r²SCAN molecular dynamics predicts that the recoil ejection of NH from the surface of amorphous Si2N2O with 1.7 NH2, 3.4 OH and 3.4 NH per nm² (kick along the outward normal to the group NH as a whole, which has 2 N-Si bonds to the surface and whose N lies 1.94 Å below the highest atom, 1.18 nm² cell at 0 K, one trajectory after a recoil of 10.66 eV) (remark: a learned potential made the glass) has an attractive force drawing NH back to the surface after 4.76 fs of 7.44 eV/Å, an attractive force drawing NH back to the surface after 10.3 fs of 7.64 eV/Å, an attractive force drawing NH back to the surface after 18.48 fs of 3.72 eV/Å, an attractive force drawing NH back to the surface after 30.84 fs of -0.45 eV/Å, an attractive force drawing NH back to the surface after 44.21 fs of 0.46 eV/Å and an attractive force drawing NH back to the surface after 58.4 fs of -0.01 eV/Å.
r²SCAN + T-matrix predicts that Sn_Zn in ZnInGaO4 (space group R3m, no. 160) (ordered host, defect in charge state +2) (remark: not checked against measurements; the defect's scattering is probably a little low; a charged defect's resonance can depend on the cell's size; the real, disordered material conducts heat much less well) has a lowest resonant phonon-scattering frequency, sharp or broad, from the scattering phase shifts of 5.0 THz.
ωB97M-V//ωB97X-D3(BJ) predicts that the addition channel of the gas-phase MoO2Cl2 + HBr reaction leading to MoO(OH)BrCl2 (remark: not checked against measurements) has a heat of reaction ΔH at 298 K of 6.3 kJ mol⁻¹, a ΔG_r at 1 bar and 100 °C of 56.4 kJ mol⁻¹, a ΔG_r at 1 bar and 200 °C of 70.1 kJ mol⁻¹, a ΔG_r at 1 bar and 300 °C of 83.7 kJ mol⁻¹ and a ΔG_r at 1 bar and 400 °C of 97.2 kJ mol⁻¹.
TASK predicts that Al-site Si near the a-Al2O3/a-InGaZn4O7 interface (d = 0.5 Å from interface 1 into a-Al2O3, local coordination 5 × O) (remark: one site in one model; shallow levels aren't counted) has a stable charge state across the a-InGaZn4O7 band gap of 1 e.